Calculated properties

VSn₂(0001) surface (P6₄22, #181), slab thickness = 4.9 Å
functional: HSEsol
computed band gap: 0.00 eV